DFT results

SrTeO<sub>4</sub> (C2/c), neutral Sr-on-Te antisite defect, supercell size: 24 atoms / GGA-PBEsol / M<sub>tot</sub> per cell: 4 Bohr magnetons